{"compound": "Ta3Bi2S6", "space_group": "P63/mcm", "system": "neutral He interstitial, 44-atom cell", "method": "PBEsol", "electronic DOS in a window of about ±0.4 eV centered on the Fermi energy [states/eV per atom]": 0.369}
{"compound": "rhombohedral ordered Cd0.2Hg0.8Se0.4Te0.6", "space_group": "R3m", "method": "Stillinger-Weber (force field)", "mean atomic volume [Å3/atom]": 31.5}
{"compound": "trigonal Zr4TiNbN6 (zirconium titanium niobium nitride)", "space_group": "P3m1", "system": "neutral Zr on the Nb site (ZrNb), 48-atom simulation cell, with respect to the elemental phases", "method": "r2SCAN+SOC", "remark": "doubtful: it includes the strain energy of another functional's geometry", "formation enthalpy [eV]": -1.75}
{"compound": "orthorhombic intermetallic NiTi", "space_group": "Pnma", "system": "(010) facet, 8.1 Å thick film", "method": "SevenNet-l3i5 (machine-learned potential)", "γ_surf [J m-2]": 1.39}